{"formula": "PbF2(111) in the β phase", "case": "reaction Pb* + 2 F* + Si(CH3)3(OCH3)(g) → Pb vacancy + PbF(OCH3)(g) + SiF(CH3)3(g) at a top Pb atom (originally bonded to 7 F), 1.35 nm² cell", "xc": "r2SCAN+rVV10", "remark": "this method missed its lab check on which materials etch; the vacancy's form may be peculiar to r2SCAN+rVV10", "overall reaction energy per removed atom [eV]": 2.73}
{"formula": "adatom on Ir(111)", "case": "reaction Ir* + 2 HCOOH(g) → Ir(HCOO)2(g) + H2(g) at the added Ir atom (originally bonded to 3 Ir), 1.59 nm² cell", "xc": "r2SCAN+rVV10", "remark": "not checked against measurements", "overall reaction energy per removed atom [eV]": 1.95}
{"formula": "bulk solid Al2O3", "sg": "R-3c", "case": "etch reaction 1/2 Al2O3(s) + 3 HCl(g) + 2 NH3(g) → AlCl3(NH3)2(g) + 1.5 H2O(g)", "xc": "RPBE//r2SCAN+rVV10", "remark": "only r2SCAN+rVV10 has a lab check's verdict", "overall reaction energy per removed atom [eV]": -1.48}
{"formula": "(100) LiF", "case": "reaction Li* + F* + CH4(g) → Li vacancy + Li(CH3)(g) + HF(g) at a top Li atom (originally bonded to 5 F), 1.18 nm² cell", "xc": "HSE06-D3(BJ)//r2SCAN+rVV10", "remark": "r2SCAN+rVV10 missed its lab check on which materials etch", "overall reaction energy per removed atom [eV]": 6.79}
{"formula": "ZnCl2(100) (δ polymorph)", "case": "reaction Zn* + 2 Cl* + HNMe2(g) → Zn vacancy + ZnCl(NMe2)(g) + HCl(g) at a top Zn atom (originally bonded to 4 Cl), 1.82 nm² cell", "xc": "RPBE//r2SCAN+rVV10", "remark": "r2SCAN+rVV10 missed its lab check on which materials etch", "overall reaction energy per removed atom [eV]": 2.43}
{"formula": "amorphous HfO2 with 6.7 F/nm²", "case": "reaction Hf* + 4 F* + 3 C2H6(g) → Hf vacancy + HfF(C2H5)3(g) + 3 HF(g) at a top Hf atom (originally bonded to 5 F and 1 O), 1.19 nm² cell", "xc": "HSE06-D3(BJ)//r2SCAN+rVV10", "remark": "r2SCAN+rVV10 missed its lab check on which materials etch; one patch of a glass that a learned potential made; the surface is metastable, as it has a lower form", "overall reaction energy per removed atom [eV]": 11.12}
{"formula": "MgCl2(10-14)", "case": "reaction Mg* + 2 Cl* + iPrOH(g) → Mg vacancy + MgCl(OiPr)(g) + HCl(g) at a top Mg atom (originally bonded to 5 Cl), 1.56 nm² cell", "xc": "HSE06-D3(BJ)//r2SCAN+rVV10", "remark": "r2SCAN+rVV10 missed its lab check on which materials etch", "overall reaction energy per removed atom [eV]": 4.35}
{"formula": "bare (010) surface of β-Ga2O3", "case": "reaction Ga* + 3 Htfac(g) → Ga vacancy holding 3 H + Ga(tfac)3(g) (tfac = trifluoroacetylacetonate) at a top Ga atom (originally bonded to 3 O), 1.37 nm² cell", "xc": "ωB97M-V//r2SCAN+rVV10", "remark": "r2SCAN+rVV10 missed its lab check on which materials etch; the surface is metastable, as it has a lower form", "overall reaction energy per removed atom [eV]": -4.22}
{"formula": "adatom on Cu(111)", "case": "reaction Cu* + 2 HCl(g) + 2 NH3(g) → CuCl2(NH3)2(g) + H2(g) at the added Cu atom (originally bonded to 3 Cu), 1.37 nm² cell", "xc": "rev-vdW-DF2//r2SCAN+rVV10", "remark": "not checked against measurements", "overall reaction energy per removed atom [eV]": -1.45}
{"formula": "amorphous ZrF4", "case": "reaction Zr* + 4 F* + 3 Al(CH3)3(g) → Zr vacancy + ZrF(CH3)3(g) + 3 AlF(CH3)2(g) at a top Zr atom (originally bonded to 6 F), 1.39 nm² cell", "xc": "ωB97M-V//r2SCAN+rVV10", "remark": "r2SCAN+rVV10 missed its lab check on which materials etch; one site of one small amorphous model", "overall reaction energy per removed atom [eV]": 3.91}
{"formula": "bulk ZnO", "sg": "P63mc", "case": "etch reaction ZnO(s) + 2 HCl(g) + 2 THF(g) → ZnCl2(THF)2(g) + H2O(g)", "xc": "r2SCAN+rVV10", "overall reaction energy per removed atom [eV]": -1.59}
{"formula": "(110) ZnF2", "case": "reaction Zn* + 2 F* + 2 C2H6(g) → Zn vacancy + Zn(C2H5)2(g) + 2 HF(g) at a top Zn atom (originally bonded to 5 F), 1.65 nm² cell", "xc": "r2SCAN+rVV10", "remark": "this method missed its lab check on which materials etch", "overall reaction energy per removed atom [eV]": 6.06}
{"formula": "(111)-oriented bixbyite In2O3 with a clean surface", "case": "reaction In* + 3 HCl(g) + 2 NMe3(g) → In vacancy holding 3 H + InCl3(NMe3)2(g) at a top In atom (originally bonded to 5 O), 1.78 nm² cell", "xc": "HSE06-D3(BJ)//r2SCAN+rVV10", "remark": "not checked against measurements", "overall reaction energy per removed atom [eV]": -3.99}
{"formula": "(100) HfF4", "case": "reaction Hf* + 4 F* + 2 CH3SH(g) → Hf vacancy + HfF2(SCH3)2(g) + 2 HF(g) at a top Hf atom (originally bonded to 6 F), 1.52 nm² cell", "xc": "r2SCAN+rVV10", "remark": "this method missed its lab check on which materials etch", "overall reaction energy per removed atom [eV]": 5.48}
{"formula": "bulk AlF3", "sg": "R-3c", "case": "etch reaction AlF3(s) + 3 CH4(g) → Al(CH3)3(g) + 3 HF(g)", "xc": "r2SCAN+rVV10", "overall reaction energy per removed atom [eV]": 9.40}
{"formula": "ZrF4(100) in the β phase", "case": "reaction Zr* + 4 F* + 3 SiCl4(g) → Zr vacancy + ZrFCl3(g) + 3 SiFCl3(g) at a top Zr atom (originally bonded to 6 F), 1.54 nm² cell", "xc": "RPBE//r2SCAN+rVV10", "remark": "r2SCAN+rVV10 missed its lab check on which materials etch", "overall reaction energy per removed atom [eV]": -0.01}